The neutral point defect Vac(Y) in Sn₃Y₂Sb (I4₁/amd) (24-atom cell) was studied in DFT-HSE06, where its density of states within about 0.4 eV of the Fermi level equals 0.398 states/eV per atom.
Pd5Ag3 (Amm2) was studied in DFT-r2SCAN, where its density equals 11.31 g/cm³, its mean distance to the nearest neighbour equals 2.768 Å, its lattice constant a equals 2.799 Å, its lattice constant b equals 15.98 Å, its lattice constant c equals 5.618 Å and its mean distance from Pd to its 12 nearest neighbours equals 2.806 Å.
Within DFT-r2SCAN, Cd substituting for Ga in Ca3Mg2Ga (C2/m) (1 in 6) is found to have a lattice constant a of 5.397 Å, a lattice constant b of 16.28 Å, a lattice constant c of 7.851 Å, a mean distance from the doped site to its 14 nearest neighbours of 3.553 Å and a change in volume per atom of 0.876 %.
Li₂KAsBr₆ (112̄0) (R3̄) (10.0 Å film) was studied in HSEsol, where its ionization energy equals 7.26 eV.
The neutral point defect Vac(S) (site 4 of 5) in Cr₃KS₅ (C2/m) (36-atom cell) was studied in r2SCAN+rVV10 (remark: not the ground state), where its net spin moment of the cell equals 38 μB and its largest spin moment on one atom equals 3.356 μB.
InRh₂La₂ (100) (P4/mbm) (11.4 Å film) was studied in DFT-HSE06, where its work function equals 2.46 eV.
A sheet of ScTe3 (Cmcm) (2 layers) was studied in rVV10, where its density of states within about 0.2 eV of the Fermi level equals 0.306 states/eV per atom.
The neutral point defect Vac(Sr) in MgSr₂PoO₆ (C2/m) (30-atom cell) was studied in r2SCAN+D3(BJ)-ATM, where its net spin moment of the cell equals 2 μB and its largest spin moment on one atom equals 0.273 μB.
As substituting for Se in a sheet of GeSSe (8.33% As) was studied in DFT-HSE06, where its computed gap between filled and empty levels equals 0.000 eV.
Within DFT (LDA), the neutral point defect Vac(Ta) (site 1 of 2) in ordered TaW₀.₅Mo₀.₅Se₄ (P1) (24-atom cell) is found to have a density of states within about 0.4 eV of the Fermi level of 0.424 states/eV per atom.
ordered Zn₀.₇₅Cd₀.₂₅Se (Amm2) was studied in DFT-r2SCAN (remark: doubtful: the k-mesh, or the interpolation on it, may be too coarse), where its reflectance at 589 nm equals 21.52 %, its refractive index at 589 nm equals 2.708 and its extinction coefficient at 589 nm equals 0.231.
BiSnIn (112̄0) (P3m1) (3.4 Å film) was studied in r2SCAN+SOC, where its work function equals 4.11 eV.
Y substituting for Pb in alpha-PbO2 (Pbcn) (1 in 8) was studied in DFT-r2SCAN, where its net spin moment of the cell equals 1 μB and its largest spin moment on one atom equals 0.163 μB.
Within r2SCAN+D3(BJ), the point defect Zn(Cd) in Cd₄Pt₂Ba (P4₂/mnm) (1 in 16) is found to have a substitution energy of 0.02 eV.
The (001) surface of EuNiSi2 (Cmcm) (8.0 Å film) was studied in DFT-PBEsol (remark: not the ground state), where its work function equals 3.98 eV.
ordered Sn₁.₅Si₁.₅N₄ (Cc) was studied in DFT-r2SCAN, where its electron effective mass equals 0.34 electron masses.